Within r2SCAN+rVV10, the (001) surface of Mg2P2Se6 (space group C2/m) (ending in 3 Se over P) is found to have an E_cleav of 16.0 meV/Å^2 and a half the trace of the surface stress tensor (tensile positive) of 0.0 N/m.